Computed values

formula & space group & theory & remark & highest Gamma-point phonon wavenumber of the calculated cell [1/cm] \\
\hline
monoclinic Co$_2$CuAl$_3$ & #12 & r²SCAN & doubtful & 376.3 \\
orthorhombic PtAg & #70 & PET-MAD-S 1.6 (machine-learned potential) & - & 185.2 \\